| Compound | Symmetry | Theory | Formation energy [eV per atom] |
|---|---|---|---|
| K4Pa3NpN8 | No. 166 | r²SCAN | -1.32 |
| Ni2Ir | No. 164 | r²SCAN | 0.05 |
| Sc2RhZn | No. 123 | r²SCAN | -0.73 |
| PbCo2Cl6 | C2/m | r²SCAN+U+rVV10 | -1.05 |
| Hf4In2BN | No. 164 | r²SCAN | -0.83 |
| NaErWMoO8 | I-4 | r²SCAN | -2.70 |
| Cs2Rb4ZnFeO5 | No. 8 | r²SCAN+U | -1.44 |
| NaZn2GaSe4 | I-42m | r²SCAN+rVV10 | -0.86 |